Compound, Symmetry, Case, Method, Result
Mn3Cu4Ge2, P-62m, -, HSE06, magnetic moment 1.3 μ_B/atom
orthorhombic SnPtS2Te2, No. 44, -, PBEsol, Debye temperature from elastic constants 188.1 K
(001)-oriented orthorhombic BaCa2Sn surface, No. 63, 4.5 Å film, PET-OMAD-S (machine-learned potential), E_surf 0.5 J m-2
(001)-oriented orthorhombic ZrCoGe surface, No. 62, 10.7 Å film, PBEsol+DMFT, computed band gap E_g 0.0 eV
Ag8Al3, C2/m, "neutral Ag vacancy (site 2 of 4), 33-atom cell", HSE06, density of states within about 0.4 eV of the Fermi energy 0.239 states/eV per atom
(100)-oriented tetragonal Ag2CuSbTe4 surface, No. 121, 9.3 Å film, r²SCAN, WF 5.0 eV
monoclinic Ca2LaTaO6, No. 12, -, r2SCAN+D3(BJ)-ATM, electron effective mass 0.81 m0
YLuO3, Cm, "Ba substituting for Lu (site 2 of 3), 1 in 6", AK13, M_tot per cell 0.999 μ_B; highest spin magnetic moment among all atomic sites 0.467 μ_B